compound	space group	case	functional	remark	result
TiYO3	R3c	-	SevenNet-l3i5 (machine-learned potential)	-	shear modulus (Hill average) 49.23 GPa; Young's modulus (Hill average) 132.3 GPa; highest zone-centre vibration of the computed cell 486.1 cm⁻¹; energy of mixing from Y2O3 and Ti2O3 in the R-3c structure 35.07 meV/atom; Poisson's ratio (Hill average) 0.344; longitudinal speed of sound in a polycrystal 6.418 km/s
Si2CN4	Aea2	neutral Si vacancy, 28-atom cell, from the pure elements	DFT-PBE	doubtful: it includes the strain energy of another functional's geometry	defect formation energy 11.35 eV
Bi2Ni	C2/m	(001) face, 21.8 Å thick film	DFT-PBEsol	doubtful: it includes the strain energy of another functional's geometry	surface energy 0.38 J/m2
Nb2SiC	P4/mmm	-	DFT-PBE	-	energy of formation -0.01 eV/atom
AlGa2InSbAs3	Cm	-	DFT (r2SCAN)	-	density 5.081 g/cm³; mean distance to the nearest neighbour 2.503 Å; lattice constant a 13.82 Å; lattice constant b 4.171 Å; lattice constant c 7.227 Å; β of the conventional cell 99.84 °
Bi4Sb2Se9	-	2D form	hybrid DFT (HSE06)	doubtful: it includes the strain energy of another functional's geometry	energy of mixing from Sb2Se3 and Bi2Se3 as such sheets -4.379 meV/atom
Mn5O8	C2/m	Fe substituting for Mn (site 1 of 3), 1 in 10	DFT-PBE	-	lattice constant a 9.779 Å; lattice constant b 5.714 Å; lattice constant c 4.931 Å; mean distance from the doped site to its 5 nearest neighbours 2.033 Å; change in volume per atom -0.391 %
CuTi	P-6m2	(11-20) face, 6.6 Å thick film	EAM (force field)	-	surface energy 1.67 J/m2